Computed values

Task: estimate the r2SCAN+rVV10 result for ordered SrGa$_{0.5}$Al$_{0.5}$ (space group Amm2, no. 38).
Answer: bulk modulus 32 GPa